DFT results

According to PET-OMat-S (machine-learned potential), half-Heusler CuMgSb (-1.5% biaxial strain parallel to (001)) has a lowest optical phonon at the zone centre (negative if imaginary) of 154.0 cm⁻¹.
At the PET-OMat-S (machine-learned potential) level, GaAlBi₂ScN₅ [Cm] shows a lowest optical phonon at the zone centre (negative if imaginary) of 50.80 cm⁻¹.
At the SevenNet-0 (machine-learned potential) level, AuW₄GeC₂ [P6̄m2] shows a lowest optical phonon at the zone centre (negative if imaginary) of 40.73 cm⁻¹.
According to PET-OMat-S (machine-learned potential), Pb₃Cd₂S₃Se₂ [R3̄m] has a lowest optical phonon at the zone centre (negative if imaginary) of 31.89 cm⁻¹.
According to PBEsol, LaScSe₃ [P2₁/m] has a lowest optical phonon at the zone centre (negative if imaginary) of 37.60 cm⁻¹.
According to r²SCAN, Co₂Rh₃ [Cmmm] (remark: doubtful) has a lowest optical phonon at the zone centre (negative if imaginary) of 91.76 cm⁻¹.
At the MACE-MPA-0 (machine-learned potential) level, Pb₃ZnO₄ [Amm2] shows a lowest optical phonon at the zone centre (negative if imaginary) of -84.35 cm⁻¹.
According to MACE-MPA-0 (machine-learned potential), Co₃SrB [Imma] has a lowest optical phonon at the zone centre (negative if imaginary) of 45.67 cm⁻¹.